Calculated properties

Cu2SSe3SiZn (Cm)
functional: strained cells' stresses (r2SCAN)
P-wave modulus (AMSET input): 120 GPa

MgSb2Te4 (R-3m)
functional: strained cells' stresses (r2SCAN+rVV10)
P-wave modulus (AMSET input): 59 GPa

P4Se3 (R3m), temperature: 600, bands: hse06, carriers: holes, doping: 21
functional: strained cells' stresses (r2SCAN+rVV10)
P-wave modulus (AMSET input): 21 GPa

Ba4In2Se5Te2 (P4/mbm)
functional: strained cells' stresses (r2SCAN+rVV10)
P-wave modulus (AMSET input): 58 GPa

BiMgNa (P4/nmm), temperature: 900, bands: hse06, carriers: holes, doping: 19
functional: strained cells' stresses (r2SCAN+rVV10)
P-wave modulus (AMSET input): 49 GPa

CoGePa (Pnma)
functional: strained cells' stresses (r2SCAN)
P-wave modulus (AMSET input): 197 GPa

Hg2SiTe4 (I-4), temperature: 600, bands: hse06, carriers: electrons, doping: 19
functional: strained cells' stresses (r2SCAN+rVV10)
P-wave modulus (AMSET input): 56 GPa

ordered HgAs1.5P0.5 (P21)
functional: strained cells' stresses (r2SCAN)
P-wave modulus (AMSET input): 78 GPa